Relaxed structures from a DFT study of Sn on Ga's site next to Zn on Ga's site in GaAs (F-43m)

They can include metastable forms, forms that only their symmetry keeps from distorting, and reference structures, such as a clean host or a free molecule. Many lattices were held, and may come from another functional. Learned potentials proposed many of the starting structures, and made any amorphous part.

A supercell with the defect (108 As, 106 Ga, 1 Sn and 1 Zn atoms), relaxed in r2SCAN:
216
Lattice="0 0 -17.0037 17.0042 0 0 0 -17.0043 0" pbc="T T T"
Zn 16.963 -16.964 -16.971
Ga 2.823 -14.168 -16.974
Ga 5.674 -11.334 -17.001
Ga 8.511 -8.511 -17.001
Ga 5.706 -5.706 -16.979
Ga 11.334 -5.674 -17.001
Ga 14.168 -2.823 -16.974
As 1.408 -15.583 -15.593
As 7.093 -15.576 -15.584
As 12.761 -15.586 -15.588
As 9.922 -12.751 -15.585
As 15.586 -12.761 -15.588
As 4.258 -12.744 -15.587
As 1.415 -9.923 -15.587
As 7.089 -9.919 -15.586
As 12.751 -9.923 -15.585
As 4.252 -7.095 -15.585
As 9.919 -7.089 -15.586
As 15.576 -7.093 -15.583
As 7.095 -4.252 -15.585
As 12.744 -4.257 -15.587
As 9.923 -1.415 -15.587
As 15.583 -1.408 -15.593
As 1.333 -4.32 -15.506
As 4.32 -1.333 -15.506
Ga 0.022 -14.173 -14.174
Ga 5.668 -14.161 -14.167
Ga 11.344 -14.175 -14.175
Ga 2.835 -11.338 -14.165
Ga 8.506 -11.338 -14.168
Ga 14.175 -11.344 -14.174
Ga -0.002 -8.509 -14.17
Ga 5.675 -8.51 -14.162
Ga 11.338 -8.506 -14.168
Ga 8.51 -5.675 -14.162
Ga 14.161 -5.668 -14.167
Ga 11.338 -2.835 -14.165
Ga 8.509 0.002 -14.17
Ga 14.172 -0.021 -14.174
Ga 2.796 -16.935 -14.141
Ga 2.853 -5.696 -14.14
Ga 5.696 -2.853 -14.14
Ga 16.935 -2.797 -14.141
As 9.921 -15.585 -12.753
As 15.586 -15.586 -12.762
As 7.088 -12.751 -12.751
As 12.754 -12.754 -12.754
As 9.92 -9.92 -12.751
As 15.585 -9.921 -12.752
As 7.086 -7.086 -12.751
As 12.751 -7.088 -12.751
As 9.92 -4.252 -12.75
As 1.413 -1.413 -12.753
As 4.262 -15.576 -12.735
As 1.415 -12.745 -12.745
As 4.252 -9.92 -12.75
As 1.412 -7.094 -12.743
As 4.25 -4.25 -12.743
As 15.576 -4.262 -12.735
As 7.094 -1.412 -12.744
As 12.745 -1.415 -12.745
Ga 5.671 -17.001 -11.326
Ga 16.997 -16.997 -11.338
Ga 2.833 -14.16 -11.329
Ga 8.505 -14.17 -11.336
Ga 14.175 -14.175 -11.341
Ga 0 -11.334 -11.331
Ga 5.671 -11.337 -11.333
Ga 11.339 -11.339 -11.337
Ga 2.836 -8.509 -11.328
Ga 8.505 -8.505 -11.333
Ga 14.169 -8.505 -11.336
Ga 5.673 -5.673 -11.329
Ga 11.337 -5.67 -11.333
Ga 17 -5.672 -11.326
Ga 2.826 -2.826 -11.332
Ga 8.509 -2.836 -11.329
Ga 14.16 -2.833 -11.329
Ga 11.333 0 -11.331
As 1.415 -15.585 -9.919
As 7.088 -15.585 -9.916
As 12.753 -15.585 -9.92
As 9.92 -12.753 -9.919
As 15.585 -12.753 -9.92
As 4.253 -12.749 -9.915
As 1.416 -9.919 -9.915
As 7.086 -9.919 -9.918
As 12.752 -9.92 -9.919
As 4.251 -7.086 -9.917
As 9.919 -7.086 -9.918
As 15.584 -7.088 -9.916
As 1.416 -4.25 -9.918
As 7.086 -4.251 -9.917
As 12.749 -4.253 -9.915
As 4.25 -1.416 -9.918
As 9.919 -1.416 -9.915
As 15.585 -1.415 -9.919
Ga 2.832 -17 -8.502
Ga 8.504 -17.002 -8.502
Ga 14.169 -17.002 -8.502
Ga 5.669 -14.168 -8.501
Ga 11.337 -14.169 -8.503
Ga 17.002 -14.169 -8.502
Ga 2.834 -11.337 -8.501
Ga 8.504 -11.337 -8.501
Ga 14.169 -11.338 -8.503
Ga 5.67 -8.504 -8.501
Ga 11.337 -8.504 -8.501
Ga 17.001 -8.504 -8.502
Ga 2.833 -5.669 -8.503
Ga 8.504 -5.669 -8.501
Ga 14.168 -5.669 -8.501
Ga 5.669 -2.833 -8.503
Ga 11.337 -2.833 -8.501
Ga 17 -2.832 -8.502
As 4.25 -15.584 -7.086
As 9.917 -15.585 -7.087
As 15.585 -15.585 -7.085
As 1.415 -12.75 -7.087
As 7.085 -12.752 -7.085
As 12.752 -12.752 -7.086
As 4.252 -9.922 -7.087
As 9.919 -9.919 -7.085
As 15.585 -9.918 -7.087
As 1.417 -7.088 -7.089
As 7.086 -7.086 -7.086
As 12.752 -7.085 -7.085
As 4.252 -4.252 -7.089
As 9.922 -4.252 -7.087
As 15.584 -4.25 -7.086
As 1.415 -1.415 -7.087
As 7.088 -1.417 -7.089
As 12.75 -1.415 -7.087
Ga 5.677 -16.998 -5.679
Ga 11.334 -16.999 -5.672
Ga 17.002 -17.002 -5.666
Ga 2.83 -14.167 -5.67
Ga 8.504 -14.168 -5.669
Ga 14.167 -14.168 -5.667
Ga 5.668 -11.338 -5.667
Ga 11.336 -11.336 -5.669
Ga 16.999 -11.334 -5.672
Ga 2.831 -8.512 -5.675
Ga 8.504 -8.503 -5.668
Ga 14.168 -8.504 -5.669
Ga 5.669 -5.669 -5.675
Ga 11.338 -5.668 -5.667
Ga 16.998 -5.677 -5.679
Ga 2.835 -2.835 -5.679
Ga 8.512 -2.831 -5.675
Ga 14.167 -2.829 -5.67
As 1.41 -15.575 -4.255
As 7.086 -15.585 -4.252
As 12.746 -15.586 -4.258
As 4.249 -12.752 -4.252
As 9.918 -12.752 -4.253
As 15.586 -12.746 -4.258
As 1.416 -9.922 -4.252
As 7.086 -9.92 -4.252
As 12.752 -9.918 -4.252
As 4.256 -7.097 -4.262
As 9.92 -7.086 -4.252
As 15.585 -7.085 -4.252
As 1.414 -4.257 -4.268
As 7.097 -4.256 -4.263
As 12.752 -4.249 -4.251
As 4.257 -1.414 -4.268
As 9.922 -1.416 -4.252
As 15.575 -1.41 -4.254
Ga 2.847 -16.993 -2.864
Ga 2.81 -5.702 -2.871
Ga 5.702 -2.81 -2.871
Ga 16.993 -2.847 -2.864
Ga 8.511 -16.997 -2.839
Ga 14.173 -16.974 -2.824
Ga 5.667 -14.169 -2.834
Ga 11.338 -14.167 -2.837
Ga 16.974 -14.173 -2.824
Ga 2.827 -11.344 -2.83
Ga 8.503 -11.337 -2.835
Ga 14.167 -11.339 -2.837
Ga 5.668 -8.51 -2.834
Ga 11.337 -8.503 -2.835
Ga 16.997 -8.511 -2.839
Ga 8.51 -5.668 -2.834
Ga 14.169 -5.666 -2.834
Ga 11.344 -2.827 -2.83
As 4.337 -4.337 -1.495
As 1.317 -1.317 -1.497
As 4.241 -15.578 -1.418
As 9.923 -15.586 -1.417
As 15.585 -15.585 -1.415
As 1.415 -12.76 -1.417
As 7.086 -12.752 -1.418
As 12.745 -12.745 -1.417
As 4.251 -9.923 -1.418
As 9.919 -9.919 -1.419
As 15.585 -9.923 -1.417
As 1.415 -7.093 -1.418
As 7.097 -7.097 -1.422
As 12.752 -7.086 -1.418
As 9.922 -4.251 -1.418
As 15.578 -4.241 -1.417
As 7.093 -1.415 -1.418
As 12.76 -1.414 -1.417
Ga 5.694 -16.967 -0.025
Ga 11.347 -17.001 0
Ga 8.511 -14.163 -0.002
Ga 14.174 -14.174 -0.026
Ga 11.334 -11.334 -0.002
Ga 17.001 -11.347 0
Ga 2.832 -8.514 0
Ga 14.163 -8.511 -0.002
Ga 16.967 -5.694 -0.025
Sn 2.817 -2.817 -0.029
Ga 8.514 -2.832 0
